First-principles data

* PbCdBr2I2 (C2/m), sheet, 2 layers: r2SCAN+rVV10 electron affinity χ 3.68 eV
* AuZr (P4/nmm, tetragonal), (101) face, 12.2-Å-thick slab: SevenNet-0 (machine-learned potential) surface energy σ 1.53 J m⁻²
* MgS2Te2Zn3 (Pm, monoclinic): SevenNet-0 (machine-learned potential) volume per atom 25.5 Å³ per atom
* Fe3Ni4Pd (Pmma, orthorhombic), neutral antisite palladium on the iron sublattice (Pd_Fe) (site 1 of 3), 32-atom supercell, referenced to the pure elements: PBEsol E_f 0.35 eV
* Ga6In2SSe7 (Cm, monoclinic), 2D slab, 1-layer-thick film: r2SCAN+D3(BJ) cleavage energy 0.26 J m⁻²
* Mn6Rh5Pd (Cmmm), (010) surface, 19.1 Å film: PBEsol net magnetization 2.09 μB/atom
* Mg8PSe7 (Imma, orthorhombic), middle one of the dopant pairs: revPBE0 (remark: doubtful: it includes the strain energy of another functional's geometry) E(pair) − E(isolated defects) -0.028 eV
* Ir8Rh (I4/mmm, tetragonal), (100) face, 16.2-Å-thick slab: HSE06 (remark: doubtful: it includes the strain energy of another functional's geometry) surface energy σ 3.43 J m⁻²
* La2Ni2Ga (Cmmm), neutral La vacancy, 30-atom cell: r2SCAN+rVV10 mean density of states in a window of roughly ±0.4 eV centred on EF 0.718 states/eV per atom
* P2Pd7Sn (Fmmm, orthorhombic), (110) face, 4.0-Å-thick slab: r2SCAN WF 4.66 eV
* PdSi2Y3Zn3 (P31m, trigonal), neutral antisite zinc on the silicon sublattice (Zn_Si), 27-atom supercell: r2SCAN mean density of states in a window of roughly ±0.4 eV centred on EF 0.430 states/eV per atom
* CoCu2Al3 (P3m1), (11-20) surface, 4.1 Å film: r2SCAN WF 4.29 eV